DFT results

NH2/NH-terminated β-Si3N4(0001) with 6.0 NH2 nm⁻² and 6.0 NH nm⁻², surface N atom (bonded to 3 H and Si; donating an H bond to N, donating an H bond to Se; level with the adsorbate-free surface's top heavy atom) beside reacted H2Se (split into HSe (with no bond to the surface) and H (on N)), areal coverage of 0.67 per square nanometer | r²SCAN ΔSCF on r²SCAN+rVV10 geometries (remark: its lab check passed, but had no case like this; other products may be lower) | binding energy E_b of the nitrogen 1s level with respect to the vacuum level of the surface without adsorbates (calibrated to one measured line): 403.74 eV | N 1s core-level shift with respect to the substrate line: 3.32 eV | N 1s CLS in the initial-state approximation, relative to the substrate peak: 2.52 eV | final-state relaxation term in BE(N 1s) − BE(substrate N 1s): 0.80 eV
H_i defect in amorphous In-Ga-Zn oxide, cation ratio In:Ga:Zn = 4:1:1 | HSE06 (relaxed in HSE06) (remark: a learned potential made the glass; the activation energy is too high, to judge by measurements) | sample-to-sample σ of the long-range E_m referenced to the deepest site, q = +1: 0.20 eV
polar Pca2₁ phase of ZrO2 with 12.5 cat.% Ga and F on 6.25% of anion sites, zero stress, single Zr28Ga4O60F4 SQS, homogeneous polarization switching via the tetragonal phase | HSE06 on r²SCAN+rVV10 geometries | calculated band gap (at the transition state): 5.59 eV
amorphous In-Zn oxide (In:Zn = 1:1), In atom (bonded to 5 O; to 6 O without the defect; 2.06 Å from the defect) at an O vacancy (charge 0; the missing O was bonded to 2 In and 1 Zn; nearest metals Zn at 1.7 Å, In at 1.7 Å, In at 2.1 Å, In at 3.2 Å and In at 3.4 Å) | LAK on r²SCAN geometries (remark: such values missed their lab check, which had only other elements; a learned potential made the glass) | ¹¹⁵In quadrupolar coupling constant C_Q: -250 MHz
CF2 on H-terminated diamond(100)-(2×1), one H per dimer atom, undissociated, 0.99 molecules/nm² | rev-vdW-DF2//r²SCAN+rVV10 (remark: not checked against measurements) | adsorption energy (negative if bound): -0.15 eV
Heusler AlHfPd2 in Fm-3m, no. 225, r2SCAN-relaxed structure | LAK + Boltzmann transport with a constant mean free path (remark: not checked against measurements; the lattice has imaginary phonons at 295 K in one or more functionals) | transverse ordinary magnetoresistance Δρ/ρ_0 (three-axis mean, B × mean free path = 100 T·nm): 1.4 % | transverse ordinary magnetoresistance Δρ/ρ_0 (three-axis mean, B × mean free path = 1000 T·nm): 41 % | orbital LMR at B × MFP = 100 T nm (mean of three axes): 0.75 % | orbital LMR at B × MFP = 1000 T nm (mean of three axes): 12 %
tin-doped tetragonal-phase HfO2 (P42/nmc), doping level 6.25% of cation sites, in-plane cell vectors of the polar phase's (001) plane scaled by -2% biaxial strain, own orientation of lowest energy, one special quasi-random Hf30Sn2O64 cell | r²SCAN (remark: not checked against measurements; the tetragonal cell is distorted, and is tetragonal only on average) | orientationally averaged ε_∞: 4.64
ordered Hf0.5Zr0.5O2 in Pc, no. 7, interstitial N (N(i)), polar orthorhombic phase, Hf and Zr in alternate (001) planes, charge -1, on the O site with 2 Zr at 2.04 to 2.16 Å and 1 Hf at 2.13 Å, atom: Hf with 7 O at 2.04 to 2.87 Å and 1 N at 2.15 Å, 2.2 Å from the defect | r²SCAN | ground-state Bader charge of Hf: 2.61 e | Hf Bader charge variation ΔQ with respect to the perfect lattice: -0.05 e
single Ru adatom on the W(110) surface alloy with 25 at.% Ti in the outermost layer | RPBE (remark: not checked against measurements; the added element's arrangement is assumed) | minimum activation energy for surface diffusion by hopping: 1.092 eV
gaseous W(CO)4(PH3)⁺, doublet, cation of: tetracarbonyl(phosphine)tungsten | ωB97X-D3(BJ) | largest ∠C–W–P: 176 degrees
L12 LuAl3 in Pm-3m, no. 221 | r²SCAN + Boltzmann transport (remark: this method missed its lab check) | resistivity due to electron-phonon scattering at 295 K: 6.77 μΩ cm | resistivity due to electron-phonon scattering at 373 K: 8.91 μΩ cm | resistivity due to electron-phonon scattering at 673 K: 17.0 μΩ cm
elementary step CCH2CH2CHCCH2CHC* + * → CCH2CH2CCCH2CHC* + H* on Ir(211) | rev-vdW-DF2 (remark: this method missed its lab check) | transition-state energy relative to the adsorbed reactant: 0.95 eV
C migration (outward) at RuAl(100) (Al termination), carbon at 1.4 atoms/nm², resurfacing from the most favorable site at most 2.15 Å deep to the most favorable surface site | RPBE on rescaled rev-vdW-DF2 geometries (remark: not checked against measurements) | overall activation barrier E_a (not ZPE-corrected): 0.95 eV
Si(100)-(2×1), with one H on each dimer atom, Al atom (in AlCl2; bonded to 2 Cl, and to Si of the surface) of the adsorbed product of the step Si-H* + AlCl3 → Si-AlCl2* + HCl, coverage 0.85 per nm² | PBEsol ΔSCF on r²SCAN+rVV10 geometries (remark: its lab check passed, but had no case like this; its calibration, in a metal, may not carry over; the product may have lower forms) | binding energy E_b of the aluminum 2p3/2 level with respect to the vacuum level of the surface without adsorbates (calibrated to one measured line): 79.19 eV
reaction Al(N(CH3)2)(dmap)* → Al(N(CH3)2)* + dmap* on Al/Ni-terminated NiAl(110), dmap: 1-dimethylamino-2-propoxide | optB88-vdW//rev-vdW-DF2 (remark: the same calculation in rev-vdW-DF2 missed its lab check; a much lower path may exist; DFT didn't follow the whole path) | transition-state energy relative to the adsorbed reactant: 1.78 eV
the reaction SiCl3F* → SiCl3* + F* on Si-terminated tetragonal WSi2(112) | harmonic transition-state theory on optB88-vdW//rev-vdW-DF2 (remark: the same calculation in rev-vdW-DF2 missed its lab check on barriers; a lower path, on which other bonds change too, may exist; only an estimate, as no saddle converged) | 200 °C forward rate constant, log10(k/s⁻¹): 4.7 | 300 °C forward rate constant, log10(k/s⁻¹): 6.0 | 400 °C forward rate constant, log10(k/s⁻¹): 7.0 | log10(k_rev/s⁻¹) at 300 °C, per site at unit coverages: -5.0 | log10 of the reaction probability per gas-surface collision at 300 °C: -6.1
amorphous Ga2O3, Ga atom (bonded to 4 O; 3.82 Å from the defect) at an O vacancy (charge 0; the missing O was bonded to 4 Ga; nearest metals Ga at 1.4 Å, Ga at 2.0 Å, Ga at 2.1 Å, Ga at 2.2 Å and Ga at 3.4 Å) | LAK on r²SCAN geometries (remark: such values missed their lab check; a learned potential made the glass) | ⁷¹Ga NMR quadrupolar coupling parameter C_Q: 23.3 MHz
single gas-phase pair of neutral La and Hf atoms, lowest electronic state found, relative to the separated-atom limit | scalar-relativistic r²SCAN (remark: not checked against measurements; r2SCAN's free La atom has a configuration that isn't the lowest in CCSD(T); lacks spin-orbit coupling, which matters here) | interatomic potential at 1.1 Å: 190.6 eV | interatomic potential at 1.2 Å: 123.2 eV | interatomic potential at 1.3 Å: 80.37 eV | interatomic potential at 1.4 Å: 52.02 eV | interatomic potential at 1.5 Å: 33.61 eV | interatomic potential at 1.6 Å: 21.19 eV
a-In–Ga–Zn–O with cation ratio In:Ga:Zn = 2:1:2, In atom (neighbours O at 2.09, 2.11, 2.13, 2.16 and 2.19 Å; nearest metal Zn at 3.03 Å; 4.77 Å from the defect) at an O vacancy (charge +1; the missing O was bonded to 2 Ga and 1 Zn; nearest metals Ga at 1.7 Å, Zn at 2.0 Å, Ga at 2.3 Å, Zn at 3.0 Å and In at 3.1 Å) | r²SCAN (remark: a learned potential made the glass; it may ionize in a larger cell; this form is never the stable one in HSE06) | spin-up minus spin-down s-electron count in the atomic PAW sphere: 0.007 electrons | p-electron spin moment of the atom within its PAW sphere: 0.003 electrons | atomic d spin population ρ_d within the PAW radius: 0.001 electrons
2H-aluminium nitride, P-on-Al substitution (P(Al)), neutral defects, 1 × 10²⁰ cm⁻³, directionally averaged | PBEsol (partly with r²SCAN force constants) + T-matrix and Boltzmann transport (remark: the same calculation in r2SCAN missed its lab check) | lattice thermal conductivity at 300 K with a boundary scattering length of 20 nm: 26.5 W m-1 K-1 | lattice thermal conductivity at 300 K with a boundary scattering length of 100 nm: 52.5 W m-1 K-1 | lattice thermal conductivity at 300 K with a boundary scattering length of 1000 nm: 81.7 W m-1 K-1
P42/nmc-phase Hf0.75Zr0.25O2 whose cation sites are 6.25% Sr and whose O sites are 3.12% vacant, the vacancies compensating the dopant, zero stress, one Hf23Zr7Sr2O62 special quasirandom structure (SQS) | r²SCAN+rVV10 (remark: the tetragonal cell is distorted, and is tetragonal only on average) | Sr effective coordination number: 7.0 | average bond length l_av of Sr: 2.477 Å | Hf effective coordination number: 6.6 | average bond length l_av of Hf: 2.132 Å | Zr effective coordination number: 6.7 | average bond length l_av of Zr: 2.150 Å
Al(CH3)2Cl/Ru(0001) | detailed balance with unit sticking on r²SCAN+rVV10//rev-vdW-DF2 (remark: the same calculation in rev-vdW-DF2 missed its lab check on binding energies; some starts fell apart, so it may be short-lived) | base-10 logarithm of the desorption rate constant in s⁻¹ at 200 °C: -6.3 | base-10 logarithm of the desorption rate constant in s⁻¹ at 300 °C: -2.1 | base-10 logarithm of the desorption rate constant in s⁻¹ at 400 °C: 0.9
slab model of the orthorhombic Pbcn ZrO2 (100) surface (free-standing, 2 cation layers), orientation given in the axes of a 5.0 × 5.6 × 5.2 Å cell, both faces clean | r²SCAN+rVV10 (remark: not checked against measurements; the Pbcn crystal isn't quite a minimum; the film left that phase as it relaxed, and what it became depends on the search) | average metal–oxygen bond distance for surface O bonded to 2 cations: 2.04 Å | mean QTAIM charge of surface O with 2 nearest-neighbour cations: -1.30 e | average metal–oxygen bond distance for surface O bonded to 3 cations: 2.06 Å | mean QTAIM charge of surface O with 3 nearest-neighbour cations: -1.31 e
Al2O3 (amorphous, OH-terminated, rearranged) with Cl substituted for OH at an areal density of 5.4 nm⁻², 1.11 nm² supercell | r²SCAN+rVV10 (remark: a rebuilt layer, which a real surface needn't reach; one patch of a glass that a learned potential made) | E_vac(modified) − E_vac(unmodified), each relative to the potential deep in the slab: 2.82 eV